First-principles data

Rh [Fm-3m], adsorbed atomic C on the (111) surface, unreconstructed, with the B step (close-packed, with a triangular microfacet), on the vicinal (332) surface with terraces 12.3 Å wide, one C per 8.0 Å of step, with C at the step, in an fcc hollow, bonded to 2 Rh of the step's edge and 1 Rh of the terrace
functional: PBEsol
remark: not checked against measurements; on a coarse k-mesh; may be a saddle
relative energy (lowest-energy step site set to zero): 0.59 eV